{"formula": "Pd5InAs", "sg": "P4/mmm", "case": "-3% biaxial strain in the (001) plane", "xc": "PBEsol", "density of states within about 0.2 eV of the Fermi level [states/eV per atom]": 0.159, "energy relative to the unstrained cell [meV/atom]": 25.26, "mean in-plane stress, positive in tension [GPa]": -8.622}
{"formula": "Mn2NiCu", "sg": "R3m", "case": "+3.6% shear strain between [0001] and [11-20]", "xc": "rev-vdW-DF2", "density of states within about 0.2 eV of the Fermi level [states/eV per atom]": 1.231, "mean Fermi velocity [10⁵ m/s]": 2.452}
{"formula": "MoMnP2", "sg": "P-3m1", "xc": "PBE", "density of states within about 0.2 eV of the Fermi level [states/eV per atom]": 0.524, "mean Fermi velocity [10⁵ m/s]": 3.765, "spin polarisation near the Fermi level [%]": -0.06, "largest spin moment on one atom [μB]": 1.771}
{"formula": "AlTaSe4", "sg": "P2/m", "xc": "PBE", "density of states within about 0.2 eV of the Fermi level [states/eV per atom]": 0.223}
{"formula": "LiPt4Au2Cd", "sg": "Pmmm", "case": "(001) in-plane biaxial strain of +2.4%", "xc": "r²SCAN", "density of states within about 0.2 eV of the Fermi level [states/eV per atom]": 0.431}
{"formula": "Mo2SbS2", "sg": "P2_1/m", "case": "(001) in-plane biaxial strain of -3%", "xc": "WC", "density of states within about 0.2 eV of the Fermi level [states/eV per atom]": 0.331}
{"formula": "rock-salt columbium carbide", "xc": "AM05", "density of states within about 0.2 eV of the Fermi level [states/eV per atom]": 0.356, "mean Fermi velocity [10⁵ m/s]": 8.250}
{"formula": "AgTe", "sg": "F-43m", "xc": "r²SCAN", "density of states within about 0.2 eV of the Fermi level [states/eV per atom]": 0.871, "mean Fermi velocity [10⁵ m/s]": 5.598}
{"formula": "cobalt monoboride (CoB)", "sg": "Pnma", "case": "(001) in-plane biaxial strain of -2.25%", "xc": "rev-vdW-DF2", "remark": "doubtful", "density of states within about 0.2 eV of the Fermi level [states/eV per atom]": 0.134}
{"formula": "ordered W0.8Mo0.2N", "sg": "Cm", "case": "under uniaxial strain of +2% in the [100] direction", "xc": "r²SCAN", "density of states within about 0.2 eV of the Fermi level [states/eV per atom]": 0.519, "energy relative to the unstrained cell [meV/atom]": 5.065, "uniaxial stress, positive in tension [GPa]": 7.814}
{"formula": "TiMoN2", "sg": "P-6m2", "case": "(0001) in-plane biaxial strain of -0.8%", "xc": "PBEsol", "density of states within about 0.2 eV of the Fermi level [states/eV per atom]": 0.330, "mean Fermi velocity [10⁵ m/s]": 2.107, "energy relative to the unstrained cell [meV/atom]": 3.003, "mean in-plane stress, positive in tension [GPa]": -6.177}
{"formula": "ScCd2", "sg": "P6/mmm", "case": "at 3 GPa", "xc": "r²SCAN", "density of states within about 0.2 eV of the Fermi level [states/eV per atom]": 0.696, "mean Fermi velocity [10⁵ m/s]": 5.154}
{"formula": "ordered Zr0.6Ti0.4N", "sg": "C2/m", "case": "(100) in-plane biaxial strain of -4.5%", "xc": "AM05", "density of states within about 0.2 eV of the Fermi level [states/eV per atom]": 0.365}
{"formula": "Hf2NbO6", "sg": "P-3m1", "xc": "r²SCAN", "density of states within about 0.2 eV of the Fermi level [states/eV per atom]": 0.694}
{"formula": "Al3NSb2", "sg": "P3m1", "xc": "PBE", "density of states within about 0.2 eV of the Fermi level [states/eV per atom]": 0.243}
{"formula": "vanadium(IV) selenide (VSe2)", "case": "ultrathin sheet", "xc": "LDA", "density of states within about 0.2 eV of the Fermi level [states/eV per atom]": 0.726, "spin polarisation near the Fermi level [%]": -11.11, "largest spin moment on one atom [μB]": 0.276}
{"formula": "BiNbAs2Cl2", "sg": "P-6m2", "xc": "rev-vdW-DF2", "density of states within about 0.2 eV of the Fermi level [states/eV per atom]": 0.554}
{"formula": "Cs2WF4Cl2", "sg": "P4/mmm", "xc": "PBE", "density of states within about 0.2 eV of the Fermi level [states/eV per atom]": 0.933}
{"formula": "Mo2NiAl", "sg": "Fm-3m", "case": "under 6 GPa", "xc": "r²SCAN", "density of states within about 0.2 eV of the Fermi level [states/eV per atom]": 0.748, "mean Fermi velocity [10⁵ m/s]": 3.649}
{"formula": "cobalt monoaluminide (CoAl)", "sg": "P2_13", "xc": "PBEsol", "density of states within about 0.2 eV of the Fermi level [states/eV per atom]": 0.819}
{"formula": "YAu2Cd", "sg": "Fm-3m", "case": "keeping the YAu2In lattice", "xc": "LDA", "density of states within about 0.2 eV of the Fermi level [states/eV per atom]": 0.538, "mean Fermi velocity [10⁵ m/s]": 7.258}
{"formula": "ZrTaC2", "sg": "R-3m", "xc": "PBE", "density of states within about 0.2 eV of the Fermi level [states/eV per atom]": 0.293, "mean Fermi velocity [10⁵ m/s]": 7.149}
{"formula": "SnBi2P2I2", "sg": "R3m", "case": "under 3 GPa", "xc": "rev-vdW-DF2", "density of states within about 0.2 eV of the Fermi level [states/eV per atom]": 0.519}
{"formula": "PdPtGeSi", "sg": "Pm", "xc": "AM05", "density of states within about 0.2 eV of the Fermi level [states/eV per atom]": 0.256}
{"formula": "15R-carborundum", "xc": "PBEsol", "density of states within about 0.2 eV of the Fermi level [states/eV per atom]": 0.108}
{"formula": "WTiO4", "sg": "Cmmm", "case": "+1.6% uniaxial strain along [010]", "xc": "PBEsol", "density of states within about 0.2 eV of the Fermi level [states/eV per atom]": 0.584, "energy relative to the unstrained cell [meV/atom]": 3.411, "uniaxial stress, positive in tension [GPa]": 6.529}
{"formula": "La2CuMg", "sg": "P4/mmm", "xc": "PBE", "density of states within about 0.2 eV of the Fermi level [states/eV per atom]": 1.161, "mean Fermi velocity [10⁵ m/s]": 2.897}
{"formula": "PtAgPb", "sg": "Imma", "xc": "LDA", "density of states within about 0.2 eV of the Fermi level [states/eV per atom]": 0.655}
{"formula": "CdCuO2", "sg": "P-4m2", "xc": "r²SCAN", "density of states within about 0.2 eV of the Fermi level [states/eV per atom]": 0.236, "mean Fermi velocity [10⁵ m/s]": 4.934}
{"formula": "Pb2GeSn", "sg": "R3m", "xc": "PBEsol", "density of states within about 0.2 eV of the Fermi level [states/eV per atom]": 0.230, "mean Fermi velocity [10⁵ m/s]": 6.570}
{"formula": "Ta3W2C5", "sg": "C2/m", "xc": "rev-vdW-DF2", "density of states within about 0.2 eV of the Fermi level [states/eV per atom]": 0.361}
{"formula": "CaZn2Sb2", "sg": "P-3m1", "xc": "PBEsol", "density of states within about 0.2 eV of the Fermi level [states/eV per atom]": 0.046}